Simulation summary

crystal; space group; case; method; remark; result
Ca4CrV3O12; P-1; -; r2SCAN+U; without LO-TO splitting; top optical phonon 773 cm⁻¹
Gd2Zr2O7; Fd-3m; -; r²SCAN; -; "largest atomic moment 6.86 μB; magnetisation 0.00 T; lead of parallel spins over the best other order -2 meV per magnetic atom"
Na2CrO2; P-3m1; -; r²SCAN; -; energy of formation -1.73 eV per atom
Rb2PtSe2; Immm; temperature: 600, bands: hse06, carriers: electrons, doping: 19; perturbation theory (r2SCAN); -; electronic permittivity, as AMSET was given it 5.4
LuHf3Be4Ge3Si; P-6m2; -; GGA-PBEsol; -; "phonon-limited resistivity at 300 K along the best direction 14.36 μΩ cm; ratio of the highest to the lowest resistivity by direction 1.32; phonon-limited resistivity at 77 K by Ziman's formula 2.07 μΩ cm; rise of the phonon-limited resistivity with temperature at 300 K 0.394 % per K; Drude lifetime of the electrons at 300 K 21.6 fs; plasma energy in PBEsol 3.81 eV"
BaCa2LaIr; P4/mmm; -; r2SCAN, for the best-conducting or the mean polarisation; above a zero of ε1 at 0.44 eV that is too damped to count; energy of the lowest plasmon for the best-conducting or the mean polarisation 9.27 eV
delafossite CuRhO2; -; temperature: 300; r2SCAN+U; -; lattice thermal conductivity along c at 300 K by the Boltzmann equation in r2SCAN+U 64.94 W/(m K)
La2BiTe3; Pccm; -; r2SCAN+rVV10; -; energy of formation -1.55 eV per atom